Simulation summary

Crystal	System	Theory	Remark	Relative electronic energy of the pre-reactive complex (separated reactants set to zero) [kJ/mol]	Electronic energy of TS1 (Ga–F bond formation and H transfer) relative to the separated reactants [kJ/mol]	Electronic energy of the 1st intermediate (target bond intact, non-water ligand added to the metal) minus the sum of the electronic energies of the isolated reactants [kJ/mol]	ΔE(TS2, H transfer) relative to separated reactants [kJ/mol]	Electronic energy, with respect to the isolated reactants, of the second intermediate with the bond unbroken and a new group other than H2O bound to the metal centre [kJ/mol]	Relative electronic energy of TS3 (Ga-O scission, separated reactants set to zero) [kJ/mol]
the aqueous cleavage of the Ga-O bond of Ga(OH)2(H2O)-OSi(OH)3 (a cluster model of a silicate of Ga) by HF with H3O⁺	3 further explicit waters, etchant at 1 mol/L, its parts already together, a path on which the metal first binds the new group	ωB97M-V/SMD//B3LYP-D4	this method missed its lab check; includes the metal's uptake of water; the metal may hold too few waters; forms with a further bridge, which can be much lower, were left out	-97.3	-91.5	-152.1	-99.8	-108.6	-100.4